Calculated properties

Au₂NaK₂ in P4₂/mnm, tetragonal | r²SCAN | E_f: -0.24 eV per atom